When a (100)-oriented surface of Pb₂Cd₂SnSe₅ in R-3m, no. 166 (t_film = 10.7 Å) is calculated with LDA, the ionization potential is 4.61 eV.
We ran PBEsol on CrMn2Pt in P4/mmm (remark: doubtful) and found that its average DOS within approximately ±0.4 eV of the Fermi level is 0.935 states/eV per atom, its spin polarization ratio near the Fermi energy is -28.90 % and its maximum site-projected spin moment is 2.078 μ_B.